Formula  Symmetry  System  Theory  Result
ScSbSe3  -  sheet, +0.8% biaxial strain in its plane  LDA  calculated lowest direct band-gap energy E_dir 1.325 eV
YAuSnS3 (yttrium gold tin sulfide)  Cmcm  +1.5% (001) biaxial strain, out-of-plane dimension fixed  HSE06  calculated lowest direct band-gap energy E_dir 1.592 eV
AlVO4 (aluminium orthovanadate)  I4_1/amd  in the ScVO4 lattice  r²SCAN  calculated lowest direct band-gap energy E_dir 2.872 eV
Cs2CuRhF6  Fm-3m  -  HLE17  calculated lowest direct band-gap energy E_dir 1.538 eV
Rb2ZnSnTe4  I-42m  -0.5% uniaxial strain along [001]  HSE06  calculated lowest direct band-gap energy E_dir 1.929 eV; hole eff. mass (directional harmonic avg.) 0.680 mₑ; elastic strain energy 0.151 meV/atom; uniaxial stress (tension positive) -0.237 GPa
Ca1 Ge1 O8 S2  R-3m  -  r²SCAN0  calculated lowest direct band-gap energy E_dir 6.290 eV
Cd4SSe2Te  Pmm2  at 2 GPa  HSE06@PBE  calculated lowest direct band-gap energy E_dir 1.208 eV
Cu2 S2 Si1 Te1  Imm2  -  evGW@r²SCAN  calculated lowest direct band-gap energy E_dir 1.603 eV
BaHfBi2O8 (barium hafnium bismuth oxide)  C2/m  -  HSE06  calculated lowest direct band-gap energy E_dir 2.179 eV
Br1 Cl2 I1 Li4  I-4  -  ωB97X  calculated lowest direct band-gap energy E_dir 10.14 eV
Rb2CuCl3  I4/mmm  -  HSEsol  calculated lowest direct band-gap energy E_dir 3.712 eV; hole eff. mass (directional harmonic avg.) 2.273 mₑ
CaGeSe2O8  R-3m  on the lattice of CaGeS2O8  HSE06  calculated lowest direct band-gap energy E_dir 4.283 eV